Calculated properties

SiH3(NMe2) adsorbed on amorphous Si3N4 with 4.3 F and 4.3 NH per nm², undissociated, 0.86 molecules/nm²
functional: HSE06-D3//r²SCAN+rVV10
remark: not checked against measurements; one small patch, and a learned potential made the glass; the surface is metastable, as it has a lower form
E_ads (negative for stable adsorption): -0.76 eV

gaseous GeCl(OH)2, name: chlorodihydroxogermanium
functional: G0W0@ωB97X-D3(BJ)//ωB97X-D3(BJ)
remark: not checked against measurements
IE of occupied level 7, numbered from the top with degenerate levels merged: 13.2 eV
IE of occupied level 8, numbered from the top with degenerate levels merged: 13.7 eV
IE of occupied level 9, numbered from the top with degenerate levels merged: 13.9 eV
IE of occupied level 10, numbered from the top with degenerate levels merged: 14.1 eV
IE of occupied level 11, numbered from the top with degenerate levels merged: 15.7 eV
IE of occupied level 12, numbered from the top with degenerate levels merged: 16.2 eV

polar orthorhombic (Pca21) Hf0.5Zr0.5O2 with Ba on 6.25% of the cation sites and Nb on 12.5% of the cation sites, stress-free, one quasi-random Hf13Zr13Nb4Ba2O64 cell, uniform polarization reversal through the tetragonal structure
functional: r²SCAN
remark: the same calculation in r2SCAN+rVV10 missed its lab check; real films switch at far lower fields
homogeneous-switching coercive field from the path's steepest slope, forward: 10.0 MV/cm
theoretical intrinsic coercivity from the steepest slope of the polarization-reversal path, backward: 11.5 MV/cm

gaseous MoO2Cl(OtBu), name: (tert-butoxo)chlorodioxomolybdenum
functional: G0W0@ωB97X-D3(BJ)//ωB97X-D3(BJ)
remark: not checked against measurements
IE of occupied level 7, numbered from the top with degenerate levels merged: 13.5 eV
IE of occupied level 8, numbered from the top with degenerate levels merged: 13.8 eV
IE of occupied level 9, numbered from the top with degenerate levels merged: 14.0 eV
IE of occupied level 10, numbered from the top with degenerate levels merged: 14.3 eV
IE of occupied level 11, numbered from the top with degenerate levels merged: 14.4 eV
IE of occupied level 12, numbered from the top with degenerate levels merged: 14.7 eV

SnF4(001), reaction Sn* + 4 F* + CH3COOH(g) → Sn vacancy + SnF3(CH3COO)(g) + HF(g) at a top Sn atom (originally bonded to 6 F), 1.65 nm² cell
functional: rev-vdW-DF2//r²SCAN+rVV10
remark: r2SCAN+rVV10 missed its lab check on which materials etch
ΔE_overall per atom removed: 2.98 eV

reaction N2H4* → 2 NH2* on Ru(0001) precovered with 1.3 dmpd per nm², 1.59 nm² cell, dmpd: 2,4-dimethylpentadienyl
functional: rev-vdW-DF2
remark: not checked against measurements
reaction energy at infinite separation of the adsorbed species: -1.74 eV

surface reaction CH3CH(CH3)NCHCHNC(CH3)CH3* + O* ⟶ CH3CH(CH3)NCHCNC(CH3)CH3* + OH* on the Ni(111) slab
functional: RPBE//rev-vdW-DF2
energy barrier measured from the isolated adsorbed reactants: 1.01 eV

O_i near the amorphous SiO2/amorphous InGaZnO4 interface, model 2, in amorphous InGaZnO4, 4.0 Å from interface 2, coordinated by 2 In and 1 Zn in charge state +2 and by 2 In and 1 Zn in charge state -2
functional: HSE06
remark: one site in one model; the defect moves or rebonds away from this site; this method missed its lab check
effective correlation energy U_eff at charge state +1: 0.76 eV

O-covered W(110) (2×1, 0.5 ML, threefold hollows), band of the antisymmetric W-O stretch of O bonded to Si and three W (the lower in wavenumber of 2 such; one mode per cell) at the reacting site after the step SiMe3(NMe2) → SiMe3* + NMe2*, cell area 1.1 nm²
functional: rev-vdW-DF2
remark: not checked against measurements; the product may have lower forms
out-of-plane IR intensity per cell: 0.1 km/mol

Ge vacancy near the SiO2/strained Si0.75Ge0.25(110) interface (in-plane lattice parameter of Si), 2.8 Å from interface 1 on the Si0.75Ge0.25 side, site with 4 Si neighbors
functional: r²SCAN
remark: one site in one model; shallow levels aren't counted; the defect moves or rebonds away from this site; includes a wider rearrangement of the stack; its rebonding leaves an atom further out short of a bond
stable charge state at the VBM of Si0.75Ge0.25: 0.00 e
stable charge state at the CBM of Si0.75Ge0.25: -3 e

zirconium orthosilicate (space group I41/amd, no. 141), interstitial H (H(i)), charge 0, spin 1/2, about C1 symmetry, nucleus: H with 1 O at 0.99 Å and 1 Zr at 2.53 Å, part of the defect, 2.53 Å from the atom with the most spin
functional: r²SCAN on HSE06 geometries
remark: this charge is never the stable one
A_iso(¹H): 8.14 MHz
T(¹H) (A∥ = A_iso + 2T): 4.13 MHz
spin density integrated over the atom's Voronoi cell: 0.018 electrons

single Sn adatom at a densely packed step edge of Ir(100)
functional: transition-state theory on r²SCAN+rVV10
remark: this method missed its lab check on barriers
hopping rate per path for step descent at 25 °C: 1.4e-06 s⁻¹
hopping rate per path for step descent at 100 °C: 0.0066 s⁻¹
hopping rate per path for step descent at 250 °C: 100 s⁻¹
hopping rate per path for step descent at 400 °C: 21000 s⁻¹

Ge(100)-p(2×2) (clean, buckled dimers), Co atom (bonded to 5 C and Co) of intact adsorbed dicobalt hexacarbonyl tert-butylacetylene, adsorbed at a surface density of 0.78 × 10¹⁴ per cm²
functional: HSE06 ΔSCF on r²SCAN+rVV10 geometries
remark: its lab check passed, but had no case like this; partly dissociated, with a bond stretched by over 18%; its calibration, in a metal, may not carry over; less sure for a transition metal in a compound
binding energy E_b of the cobalt 2p3/2 level with respect to the vacuum level of the surface without adsorbates (calibrated to one measured line): 785.51 eV

4H-SiC (space group P63mc), Re on C's site, 4H polytype, quasi-cubic (k) C site, charge +3, Re relaxed off the site, no free-carrier scattering, averaged over directions
functional: r²SCAN + T-matrix and Boltzmann transport
remark: this method missed its lab check on dopants that give free carriers; the defect's scattering is probably a little low
number density of defects degrading the 300 K lattice thermal conductivity by 10%: 8e+17 cm^-3
number density of defects degrading the 300 K lattice thermal conductivity by 50%: 1.7e+19 cm^-3

HfO2 (space group Pca21), N on O's site next to Sr on Hf's site, charge 0, spin 1/2, on the O site with 3 Hf at a mean 2.10 Å, about C1 symmetry, nucleus: Hf with 6 O at 1.99 to 2.25 Å and 1 N at 2.16 Å, 2.16 Å from the atom with the most spin
functional: DD-PBE0 on HSE06 geometries
remark: the electron may be partly the host's own
spin density integrated over the atom's Voronoi cell: -0.009 electrons

amorphous In-Ga-Zn-O (In:Ga:Zn = 5:1:6), O atom (bonded to 2 In and 1 Zn; 3.55 Å from the defect) at interstitial H (charge -1; as a hydroxyl; nearest metals Zn at 2.5 Å, Zn at 2.6 Å, Ga at 2.6 Å, Zn at 2.7 Å and Zn at 3.0 Å)
functional: r²SCAN
remark: such values missed their lab check; a learned potential made the glass; it may ionize in a larger cell; metals trap two of the electrons, and in HSE06 such forms are almost never as stable as charge +1; includes a lasting rearrangement of the glass
¹⁷O quadrupolar coupling constant C_Q: 4.84 MHz
electric field gradient asymmetry parameter: 0.48

ZnO:Na,Y (4.17 and 4.17 cat%, respectively), layered hexagonal structure with the layers fixed flat, fully relaxed, single Zn44Na2Y2O48 SQS
functional: r²SCAN+rVV10
mean net Bader charge of Zn: 1.30 e
mean net Bader charge of Na: 0.85 e
mean net Bader charge of Y: 2.16 e
mean net Bader charge of O: -1.32 e

hydroxylated α-phase Al2O3(0001) at 15.3 bridging OH per nm², reaction O-TiCl3* + H2O → O-TiCl2(OH)* + HCl (co-reactant's ligand exchange; following O-H* + TiCl4 → O-TiCl3* + HCl; the grafted Ti is bonded to one O and two OH of the surface), 1.37 nm² supercell
functional: r²SCAN+rVV10
ΔE_ZPE for the forward barrier from the adsorbed state: -0.01 eV
ZPE correction to the TS energy (relative to separated reactants): 0.08 eV
ZPE correction to E_ads (before reaction): 0.09 eV
ZPE correction to the reaction energy from separated reactants to separated products: -0.07 eV

wurtzite aluminum nitride, complex formed by a Zn dopant on an Al site and a Ca dopant on an Al site (Zn(Al)–Ca(Al)), charge +1, spin 3/2, about Cs symmetry, nucleus: Zn with 4 N at 1.97 to 2.07 Å, part of the defect, 3.96 Å from the atom with the most spin
functional: PBEsol on HSE06 geometries
remark: a state with opposed spins is lower; the ground state is unsure; the isotropic part lacks core polarization
a_iso(⁶⁷Zn): -6.98 MHz
axial component (A∥ − A_iso)/2 of the ⁶⁷Zn hyperfine tensor: 2.37 MHz

reaction HI* → H* + I* on Mo(110) precovered with 2.3 (Cp) per nm², surface cell area 1.75 nm²
functional: rev-vdW-DF2
remark: the saddle is mainly another motion than the bond's breaking
length of the breaking I-H bond in the transition state: 1.92 Å
modulus of the imaginary harmonic frequency of the transition structure on a rigid slab: 147 cm-1
transition-state net Bader charge of the adsorbate: -0.38 e
zero-point energy contribution to the forward activation barrier: -0.04 eV

fluorinated (-111) surface of monoclinic HfO2 with 18.3 F atoms per nm², reaction Hf* + 4 F* + 3 SiCl4(g) → Hf vacancy + HfFCl3(g) + 3 SiFCl3(g) at a top Hf atom (originally bonded to 6 F; already out on the surface, 6.3 Å from its lattice site), rebuilt surface, 1.31 nm² simulation cell
functional: RPBE//r²SCAN+rVV10
remark: r2SCAN+rVV10 missed its lab check on which materials etch; the surface has many rebuilt forms, and lower ones may exist; the surface is metastable, as it has a lower form
ΔE_overall per atom removed: 0.18 eV

a-In-Zn-O (cation ratio In:Zn = 2:1), O atom (bonded to 1 In and 3 Zn; 3.26 Å from the defect) at an O vacancy with one H 3.7 Å away (charge -1; as H on metal; the missing O was bonded to 1 In and 2 Zn; the metals nearest to the vacant site are Zn at 1.7 Å, In at 1.8 Å, Zn at 1.8 Å, Zn at 3.0 Å and In at 3.4 Å)
functional: r²SCAN
remark: such values missed their lab check; a learned potential made the glass; it may ionize in a larger cell; metals trap two of the electrons, and in HSE06 such forms are almost never as stable as charge +1
¹⁷O quadrupolar coupling constant C_Q: -2.74 MHz
electric field gradient asymmetry parameter: 0.32

elementary step SiH3Cl* → SiH2Cl* + H* on CoSi2(111) (Si termination) with 1,4-diisopropyl-1,4-diazabutadiene pre-adsorbed at 0.7 per nm², 1.49 nm² cell, iPr-dad: 1,4-diisopropyl-1,4-diazabutadiene
functional: harmonic transition-state theory on RPBE//rev-vdW-DF2
remark: the saddle is mainly another motion than the bond's breaking; DFT didn't follow the whole path
lg(k_rev/s⁻¹) at 300 °C, site-normalised, unit coverages: 2.2
log10 γ (reaction probability per gas-phase collision with the surface, no blocking by the layer, 300 °C): -7.8

zinc telluride (space group F-43m, no. 216), interstitial H (H(i)), charge +1, C3v symmetry, local vibrational mode: the highest of 2, mainly a stretch of Te-H
functional: r²SCAN
KE(defect H)/KE(mode): 0.99
angle of the mode eigenvector to a ⟨111⟩ axis at the defect's hydrogen atom: 0 °

silicon (space group Fd-3m, no. 227), substitutional O on the Si site at the interstitial-type Frank partial dislocation, Burgers vector 1/3⟨111⟩, line along ⟨110⟩, fault plane (111), core structure: 5/7 ring, with every atom fourfold, one defect per 15.4 Å of line
functional: r²SCAN
remark: this method missed its lab check
segregation energy to the dislocation for charge state 0, sign chosen so that positive means attraction: 2.14 eV

antiferrodistortive strontium titanium oxide, Mo dopant on a Ti site (Mo(Ti)), spin magnetic moments of 1 and 2 μB in charge states +1 and 0, respectively
functional: HSE06
remark: depends on the cell's size; may include a distortion of the host itself
charge-state transition level (+/0) referenced to the VBM: 2.79 eV
charge-state transition level (+/0) under the CBM: 0.57 eV

SiMe3(OH) adsorbed on bare monoclinic ZrO2(-111), coverage 0.75 per nm², reacted: split into SiC3H9O (on Zr) and H (on O), 1 O-H bond opened
functional: rev-vdW-DF2//r²SCAN+rVV10
remark: not checked against measurements; other products may be lower
reactive chemisorption energy, gas-phase reference (negative = exothermic): -1.81 eV

α-cristobalite SiO2(101) with 4.9 single silanols per nm², O atom (in H2IO3Si; bonded to H and O; accepting an H bond from O, donating an H bond to O) of the adsorbed product of the step O-SiH2I* + O3 → O-SiHI(OOOH)* (earlier: SiH2I2 binds at O-H and loses I as HI), coverage 0.61 per nm²
functional: r²SCAN ΔSCF on r²SCAN+rVV10 geometries
remark: its lab check passed, but had no case like this; the product may have lower forms
binding energy E_b of the oxygen 1s level with respect to the vacuum level of the surface without adsorbates (calibrated to one measured line): 539.77 eV
O 1s core-level shift with respect to the substrate line: 1.80 eV
initial-state contribution to the O 1s core-level shift relative to the substrate peak: 1.89 eV
screening component of the substrate-referenced oxygen 1s binding-energy shift: -0.09 eV

anatase titania (space group I41/amd, no. 141), interstitial Pt (Pt(i)), in the lowest-energy configuration along its migration path
functional: r²SCAN
remark: not checked against measurements
relaxation volume (charge state +2, electron reservoir at the VBM): 11.1 Å³
relaxation volume at charge +2, Fermi level at the bottom of the conduction band: 10.0 Å³

Ge–Si bond cleavage in GeH2(SiH3)-SiH3 (a cluster model of SiGe) by OH⁻ in aqueous solution, no extra explicit H2O, [etchant] = 1 M, direct route, no adduct
functional: DLPNO-CCSD(T)/CBS//B3LYP-D4 plus ωB97M-V/SMD solvation
remark: this method missed its lab check; no saddle was found, so a constrained structure stands in for it; with so few waters the separated reactants lie too high, so the etchant seems too reactive
ΔG(TS1) vs. separated reactants (Ge-O forms, Ge-Si breaks, 25 °C): 76.4 kJ/mol

bare zinc-blende ZnS(110), C atom (bonded to H and 2 C; one of 3 alike) of intact adsorbed pyridine, adsorbed at a surface density of 0.82 × 10¹⁴ per cm²
functional: HSE06 ΔSCF on r²SCAN+rVV10 geometries
remark: its lab check passed, but had no case like this; less sure, as electrons probably drifted into a level that the hole pulls down
binding energy E_b of the carbon 1s level with respect to the vacuum level of the surface without adsorbates (calibrated to one measured line): 290.88 eV

lone C atom on free-standing monolayer h-BN with a four-atom defect hole consisting of one B site and its three neighbouring sites, at the transition state for permeation
functional: rev-vdW-DF2 on r²SCAN+rVV10 geometries
remark: bonds of the sheet break open; the top is no saddle, but the path's highest minimum
total magnetic moment: 2 Bohr magnetons